Relaxed structures from a DFT study of these cases:
- the reaction Y* + CO(g) → Y(CO)* at a top Y atom (originally bonded to 3 O and 3 F) on fluorinated bixbyite Y2O3(111), with 3.1 F per nm²
- the reaction Y(CO)* + 3 F* → Y vacancy + YF3(CO)(g) at a top Y atom (originally bonded to 3 O and 3 F) on fluorinated bixbyite Y2O3(111), with 3.1 F per nm²
- the reaction Y* + 3 F* → Y vacancy + YF3(g) at a top Y atom (originally bonded to 3 O and 3 F) on fluorinated bixbyite Y2O3(111), with 3.1 F per nm²
- the reaction Y* + 3 F* + CO(g) → Y vacancy + YF3(CO)(g) at a top Y atom (originally bonded to 3 O and 3 F) on fluorinated bixbyite Y2O3(111), with 3.1 F per nm²
- a top Y atom (originally bonded to 3 O and 3 F) carrying 1 CO on fluorinated bixbyite Y2O3(111), with 3.1 F per nm²

They can include metastable forms and reference structures, such as a clean host or a free molecule. Learned potentials proposed many of the starting structures, and made any amorphous part.

A slab (1 C, 12 F, 67 O and 48 Y atoms), relaxed in r2SCAN+rVV10 with the first 43 atoms held:
128
Lattice="14.9658 0 0 -7.4829 12.9608 0 0 0 27.5" pbc="T T F"
F 4.047 0.017 6.001
F 12.923 3.493 6
F 5.474 9.456 6.006
F 0.049 6.609 6.212
F -1.782 9.61 6.212
F 1.732 9.696 6.212
O 3.622 6.319 6.573
O -3.82 6.661 6.574
O 0.197 12.935 6.573
O 10.936 0.109 6.799
O 9.258 3.16 6.781
O 2.113 3.43 6.799
O 5.593 3.358 6.781
O 7.597 6.435 6.781
O 9.4 9.412 6.8
Y -1.973 5.538 7.064
Y 3.67 8.479 7.064
Y -1.698 11.896 7.064
Y 3.773 2.04 7.223
Y 7.346 2.067 7.154
Y 11.31 2.242 7.223
Y 9.499 5.325 7.154
Y 5.602 5.561 7.154
Y 7.366 8.671 7.223
Y 0 8.637 7.348
Y 1.765 5.469 7.401
Y -3.626 8.694 7.401
Y 1.86 11.75 7.401
Y 0.272 2.369 7.498
Y -5.563 11.536 7.499
Y 5.291 12.004 7.497
O 1.866 0.789 7.745
O 13.347 1.215 7.743
O 7.237 10.947 7.746
O 5.519 0.789 8.097
O 11.52 4.381 8.097
O -0.263 4.499 8.07
O 5.409 7.783 8.095
O 3.713 10.479 8.072
O -3.451 10.934 8.072
O -1.658 7.551 8.281
O 1.77 7.746 8.28
O -0.112 10.617 8.281
O 7.581 2.317 9.299
O 5.7 5.233 9.299
O 9.166 5.404 9.299
O 11.044 1.943 9.464
O 3.646 2.421 9.465
O 7.758 8.589 9.464
O 2.038 5.15 9.615
O -4.04 8.617 9.615
O 2 12.147 9.616
O 0.249 2.142 9.72
O -5.749 11.669 9.721
O 5.499 12.1 9.719
Y 2.11 0.929 10.109
Y 13.104 1.357 10.107
Y 7.235 10.666 10.109
Y 5.632 1.335 10.187
Y 10.99 4.206 10.187
Y 5.825 7.412 10.186
Y 0.002 4.324 10.294
Y 7.483 4.318 10.347
Y -3.737 10.792 10.295
Y 3.734 10.797 10.295
Y 9.145 1.225 10.453
Y 3.973 4.424 10.453
Y 1.873 7.277 10.507
Y 9.329 7.304 10.453
Y -2.116 7.695 10.508
Y 0.24 10.941 10.508
O -0.241 6.491 10.877
O 1.978 9.502 10.877
O -1.739 9.919 10.878
O 4.026 0.013 10.994
O 12.939 3.476 10.993
O 5.483 9.463 10.994
O 7.206 0.057 11.17
O 11.31 6.209 11.17
O 3.93 6.687 11.17
O 5.791 3.224 11.373
O 9.276 3.4 11.374
O 7.38 6.331 11.374
O 13.212 0.872 12.356
O 1.635 1.078 12.356
O 7.601 11.002 12.356
O 9.551 0.855 12.543
O 0.278 4.149 12.507
O 3.449 4.257 12.543
O 9.447 7.841 12.544
O -4.026 10.641 12.508
O 3.746 11.122 12.508
O 1.628 7.439 12.838
O -1.851 7.826 12.837
O 0.223 10.646 12.838
Y -0.242 6.259 13.107
Y 2.18 9.617 13.107
Y -1.94 10.036 13.108
Y -1.76 3.167 13.197
Y 5.617 9.849 13.198
Y -3.857 12.897 13.198
Y 7.483 12.958 13.344
Y 3.648 6.401 13.4
Y -3.76 6.597 13.4
Y 0.112 12.915 13.401
Y 11.3 0.148 13.538
Y 1.962 3.095 13.539
Y 9.362 3.065 13.524
Y 5.458 3.317 13.524
Y 7.628 6.572 13.524
Y 9.185 9.711 13.538
O -2.091 5.208 13.812
O 4.016 8.542 13.813
O -1.925 12.163 13.813
O 7.361 2.191 13.888
O 9.385 5.276 13.888
O 5.701 5.487 13.887
O 3.806 1.966 14.056
O 11.358 2.309 14.056
O 7.285 8.679 14.058
F -0.053 2.117 14.4
F -5.621 11.944 14.4
F 5.672 11.853 14.4
F 1.959 5.181 14.581
F -3.967 8.671 14.578
F 2.011 12.066 14.582
C 7.473 12.944 16.236
O 7.465 12.93 17.36

A slab (1 C, 12 F, 67 O and 48 Y atoms), relaxed in r2SCAN+rVV10 with the first 43 atoms held:
128
Lattice="14.9658 0 0 -7.4829 12.9608 0 0 0 27.5" pbc="T T F"
F 4.047 0.017 6.001
F 12.923 3.493 6
F 5.474 9.456 6.006
F 0.049 6.609 6.212
F -1.782 9.61 6.212
F 1.732 9.696 6.212
O 3.622 6.319 6.573
O -3.82 6.661 6.574
O 0.197 12.935 6.573
O 10.936 0.109 6.799
O 9.258 3.16 6.781
O 2.113 3.43 6.799
O 5.593 3.358 6.781
O 7.597 6.435 6.781
O 9.4 9.412 6.8
Y -1.973 5.538 7.064
Y 3.67 8.479 7.064
Y -1.698 11.896 7.064
Y 3.773 2.04 7.223
Y 7.346 2.067 7.154
Y 11.31 2.242 7.223
Y 9.499 5.325 7.154
Y 5.602 5.561 7.154
Y 7.366 8.671 7.223
Y 0 8.637 7.348
Y 1.765 5.469 7.401
Y -3.626 8.694 7.401
Y 1.86 11.75 7.401
Y 0.272 2.369 7.498
Y -5.563 11.536 7.499
Y 5.291 12.004 7.497
O 1.866 0.789 7.745
O 13.347 1.215 7.743
O 7.237 10.947 7.746
O 5.519 0.789 8.097
O 11.52 4.381 8.097
O -0.263 4.499 8.07
O 5.409 7.783 8.095
O 3.713 10.479 8.072
O -3.451 10.934 8.072
O -1.658 7.551 8.281
O 1.77 7.746 8.28
O -0.112 10.617 8.281
O 7.564 2.336 9.294
O 5.681 5.215 9.296
O 9.141 5.388 9.286
O 11.061 1.949 9.464
O 3.636 2.421 9.478
O 7.755 8.597 9.453
O 2.036 5.134 9.629
O -4.056 8.627 9.606
O 2.018 12.152 9.612
O 0.263 2.162 9.738
O -5.74 11.647 9.725
O 5.489 12.1 9.735
Y 2.113 0.896 10.073
Y 13.11 1.363 10.123
Y 7.228 10.669 10.111
Y 5.63 1.338 10.186
Y 10.986 4.205 10.184
Y 5.859 7.425 10.156
Y -0.008 4.359 10.333
Y -3.708 10.77 10.333
Y 3.709 10.785 10.339
Y 9.147 1.242 10.43
Y 7.472 4.317 10.354
Y 9.322 7.294 10.428
Y 3.973 4.414 10.472
Y 1.877 7.248 10.494
Y -2.164 7.705 10.484
Y 0.262 10.979 10.496
O -0.261 6.549 10.885
O 1.955 9.446 10.909
O -1.685 9.923 10.884
O -2.011 3.499 11.019
O 5.469 9.461 11.005
O -3.45 12.949 10.998
O 7.216 0.113 11.14
O 11.262 6.193 11.133
O 3.991 6.68 11.101
O 5.748 3.233 11.394
O 9.267 3.411 11.362
O 7.369 6.327 11.367
O 1.622 1.022 12.301
O 13.228 0.888 12.365
O 7.582 11.002 12.354
O 9.576 0.9 12.506
O 9.408 7.848 12.499
O 0.318 4.242 12.603
O -3.953 10.579 12.572
O 3.672 11.109 12.565
O 3.397 4.318 12.652
O -2.065 7.848 12.727
O 0.339 10.821 12.74
O 1.768 7.207 12.799
Y -0.35 6.498 13.125
Y -1.71 10.004 13.149
Y -1.74 3.235 13.225
Y 2.046 9.466 13.163
Y 5.577 9.881 13.204
Y -3.796 12.795 13.204
Y 3.846 6.484 13.25
Y 7.455 12.923 13.347
Y 7.635 0.015 13.394
Y 1.941 2.896 13.364
Y 11.142 6.6 13.393
Y 11.28 0.171 13.547
Y 9.373 3.08 13.514
Y 5.457 3.304 13.546
Y 7.647 6.586 13.515
Y 9.186 9.684 13.551
O -2.087 5.276 13.825
O 3.996 8.563 13.834
O -1.863 12.143 13.826
O 7.361 2.237 13.882
O 9.365 5.27 13.877
O 5.754 5.468 13.893
O 3.797 1.916 14.017
O 11.38 2.353 14.045
O 7.249 8.684 14.038
F 0.006 8.625 14.237
F 0.006 2.107 14.395
F -5.622 11.937 14.387
F 5.665 11.872 14.41
F -4.266 8.457 14.731
F 1.98 12.398 14.72
C -7.465 12.94 16.254
O -7.44 12.939 17.378

A molecule (1 C, 3 F, 1 O and 1 Y atoms), relaxed in r2SCAN+rVV10:
6
pbc="F F F"
Y 0.143 -0.879 0.512
F 1.172 -1.698 -1
F -1.816 -1.258 0.698
F 1.125 0.034 2.002
C -0.238 1.421 -0.827
O -0.387 2.379 -1.385
